HSE06 hybrid DFT gives a Zn substitutional on Ga (ZnGa) in Ga₂Rh₃Ca (P6/mmm) (1/12 substitution) a substitution energy of 1.1 eV. HSE06 hybrid DFT predicts that a Si substitutional on Al (SiAl) in AlRu₂Nb (Fm-3m) (1/8 substitution) has a substitution energy of 0.7 eV. r²SCAN+SOC gives a Cd substitutional on Ga (CdGa) in AlGa₂In₃Sb₆ (P-4m2) (1/4 substitution) (remark: doubtful: it includes the strain energy of another functional's geometry) a substitution energy of 0.5 eV. MACE-MPA-0 (machine-learned potential) predicts that Ni substituting for Cr in HfCrN (P4/nmm) (1 in 8) has a substitution energy of 0.5 eV. rVV10 predicts that a Te substitutional on Se (TeSe) (site 3 of 4) in Sn₄NbS₆Se₄ (P3m1) (1/12 substitution) has a substitution energy of 0.7 eV. optB88-vdW predicts that a Ta substitutional on Hf (TaHf) in full-Heusler SnNi₂Hf (1/8 substitution) (remark: doubtful: it includes the strain energy of another functional's geometry) has a substitution energy of 1.2 eV. PET-OMat-S (machine-learned potential) gives a Cu substitutional on Ni (CuNi) (site 2 of 7) in Ni₇PtGe₅Si₃ (Pm) (1/14 substitution) a substitution energy of 1.0 eV. DFT-LDA predicts that a Re substitutional on Si (ReSi) (4-fold site) in Pt₂Si₃ (P6₃/mmc) (1/18 substitution) (remark: doubtful: it includes the strain energy of another functional's geometry) has a substitution energy of 3.1 eV. DFT (PBEsol) gives Se substituting for Si in Si2CN4 (Pc) (1 in 8) (remark: doubtful: it relaxed to a cell whose proportions differ from the given one's by over 8%) a substitution energy of 6.3 eV. r²SCAN+SOC predicts that a Pb substitutional on In (PbIn) in In₃Pd₃Mg (R-3m) (1/12 substitution) (remark: doubtful: it includes the strain energy of another functional's geometry) has a substitution energy of 0.9 eV. r2SCAN meta-GGA gives a Zn substitutional on Bi (ZnBi) in Bi₂MgO₆ (P4₂/mnm) (1/8 substitution) a substitution energy of 4.2 eV. SevenNet-0 (machine-learned potential) predicts that a Sn substitutional on Ga (SnGa) in SC16 gallium arsenide (1/32 substitution) has a substitution energy of 0.3 eV.